Simulation summary

Compound	Symmetry	Method	Result
tetragonal VCr4Ir5	#123	DFT-r2SCAN	V_zz(V) 0.48 ×10²¹ V/m²; EFG asymmetry parameter η at the V site 0.00; magnitude of C_Q(V) 0.609 MHz; highest-frequency V NQR line 0.131 MHz
hexagonal CaAgGa	#187	DFT-r2SCAN	V_zz(Ga) 10.8 ×10²¹ V/m²; EFG asymmetry parameter η at the Ga site 0.00; magnitude of C_Q(Ga) 44.6 MHz; highest-frequency Ga NQR line 22.3 MHz
rhombohedral La2PTe	#160	r²SCAN+rVV10	V_zz(P) 0.45 ×10²¹ V/m²; EFG asymmetry parameter η at the P site 0.00; V_zz(Te) 2.83 ×10²¹ V/m²; EFG asymmetry parameter η at the Te site 0.00
hexagonal Ti6VSb2	#189	DFT-r2SCAN	V_zz(V) 2.72 ×10²¹ V/m²; EFG asymmetry parameter η at the V site 0.00; magnitude of C_Q(V) 3.42 MHz; highest-frequency V NQR line 0.733 MHz; V_zz(Sb) 5.83 ×10²¹ V/m²; EFG asymmetry parameter η at the Sb site 0.00
TmIr2	Fd-3m	DFT-r2SCAN	V_zz(Tm) 0.00 ×10²¹ V/m²
monoclinic Rb2SrCeBr8	#10	r²SCAN+rVV10	V_zz(Rb) -3.50 ×10²¹ V/m²; EFG asymmetry parameter η at the Rb site 0.46; magnitude of C_Q(Rb) 11.3 MHz; highest-frequency Rb NQR line 5.85 MHz; V_zz(Sr) -8.33 ×10²¹ V/m²; EFG asymmetry parameter η at the Sr site 0.59
C14 NbCo2	-	DFT-r2SCAN	V_zz(Nb) -0.42 ×10²¹ V/m²; EFG asymmetry parameter η at the Nb site 0.00; magnitude of C_Q(Nb) 3.22 MHz; highest-frequency Nb NQR line 0.536 MHz
monoclinic FeCo4Ge	#12	DFT-r2SCAN	V_zz(Fe) 3.11 ×10²¹ V/m²; EFG asymmetry parameter η at the Fe site 0.22; V_zz(Ge) 4.49 ×10²¹ V/m²; EFG asymmetry parameter η at the Ge site 0.47; magnitude of C_Q(Ge) 21.3 MHz; highest-frequency Ge NQR line 3.49 MHz
Ca3PdSn3Ge2	P-62m	DFT-r2SCAN	V_zz(Ca) -0.41 ×10²¹ V/m²; EFG asymmetry parameter η at the Ca site 0.16; magnitude of C_Q(Ca) 0.408 MHz; highest-frequency Ca NQR line 0.087 MHz; V_zz(Sn) -13.9 ×10²¹ V/m²; EFG asymmetry parameter η at the Sn site 0.11
tetragonal CaRuGe	#129	DFT-r2SCAN	V_zz(Ca) -1.44 ×10²¹ V/m²; EFG asymmetry parameter η at the Ca site 0.00; magnitude of C_Q(Ca) 1.42 MHz; highest-frequency Ca NQR line 0.305 MHz; V_zz(Ru) 8.05 ×10²¹ V/m²; EFG asymmetry parameter η at the Ru site 0.00
monoclinic YNiTe2	#10	r²SCAN+rVV10	V_zz(Ni) 5.17 ×10²¹ V/m²; EFG asymmetry parameter η at the Ni site 0.25; magnitude of C_Q(Ni) 20.2 MHz; highest-frequency Ni NQR line 10.2 MHz
monoclinic Rb3Y2NpTe6	#12	r²SCAN+rVV10	V_zz(Y) 0.22 ×10²¹ V/m²; EFG asymmetry parameter η at the Y site 0.40
Sr3GaO	Pm-3m	r²SCAN+rVV10	V_zz(Sr) -9.26 ×10²¹ V/m²; EFG asymmetry parameter η at the Sr site 0.00; magnitude of C_Q(Sr) 68.3 MHz; highest-frequency Sr NQR line 11.4 MHz; V_zz(Ga) 3.49 ×10²¹ V/m²; EFG asymmetry parameter η at the Ga site 0.00
orthorhombic Sc2Ni8P	#38	DFT-r2SCAN	V_zz(Sc) 1.85 ×10²¹ V/m²; EFG asymmetry parameter η at the Sc site 0.65; magnitude of C_Q(Sc) 9.83 MHz; highest-frequency Sc NQR line 2.01 MHz; V_zz(P) 1.59 ×10²¹ V/m²; EFG asymmetry parameter η at the P site 0.82
Ni5Rh4Zn	C2/m	DFT-r2SCAN	V_zz(Zn) 1.83 ×10²¹ V/m²; EFG asymmetry parameter η at the Zn site 0.82; magnitude of C_Q(Zn) 5.39 MHz; highest-frequency Zn NQR line 1.47 MHz
monoclinic Sr4Cu2O7	#14	DFT-r2SCAN	V_zz(Cu) -11.2 ×10²¹ V/m²; EFG asymmetry parameter η at the Cu site 0.10; magnitude of C_Q(Cu) 59.8 MHz; highest-frequency Cu NQR line 30.0 MHz
rhombohedral ordered SrMg1.5Cd0.5	#166	DFT-r2SCAN	V_zz(Sr) -0.97 ×10²¹ V/m²; EFG asymmetry parameter η at the Sr site 0.00; magnitude of C_Q(Sr) 7.13 MHz; highest-frequency Sr NQR line 1.19 MHz; V_zz(Mg) -0.16 ×10²¹ V/m²; EFG asymmetry parameter η at the Mg site 0.88
tetragonal Cu3Ag	#123	DFT-r2SCAN	V_zz(Ag) 0.45 ×10²¹ V/m²; EFG asymmetry parameter η at the Ag site 0.00
Co3Ni	Cmmm	DFT-r2SCAN	V_zz(Ni) -1.00 ×10²¹ V/m²; EFG asymmetry parameter η at the Ni site 0.28; magnitude of C_Q(Ni) 3.93 MHz; highest-frequency Ni NQR line 1.99 MHz
AgZn2Ga3	Fddd	DFT-r2SCAN	V_zz(Ag) -8.03 ×10²¹ V/m²; EFG asymmetry parameter η at the Ag site 0.24; V_zz(Zn) -4.94 ×10²¹ V/m²; EFG asymmetry parameter η at the Zn site 0.42; magnitude of C_Q(Zn) 14.6 MHz; highest-frequency Zn NQR line 4.24 MHz
orthorhombic CaYPtSi3	#44	DFT-r2SCAN	V_zz(Ca) 1.43 ×10²¹ V/m²; EFG asymmetry parameter η at the Ca site 0.50; magnitude of C_Q(Ca) 1.41 MHz; highest-frequency Ca NQR line 0.294 MHz; V_zz(Y) 1.59 ×10²¹ V/m²; EFG asymmetry parameter η at the Y site 0.78
monoclinic Tl5NpO6	#12	DFT-r2SCAN	V_zz(Np) -25.8 ×10²¹ V/m²; EFG asymmetry parameter η at the Np site 0.13
ZnV3(P2O7)2	P21/c	r²SCAN+U	V_zz(Zn) 7.33 ×10²¹ V/m²; EFG asymmetry parameter η at the Zn site 0.48; magnitude of C_Q(Zn) 21.6 MHz; highest-frequency Zn NQR line 6.23 MHz
orthorhombic La2Cu2Au3	#63	DFT-r2SCAN	V_zz(Cu) 0.58 ×10²¹ V/m²; EFG asymmetry parameter η at the Cu site 0.81; magnitude of C_Q(Cu) 3.08 MHz; highest-frequency Cu NQR line 1.70 MHz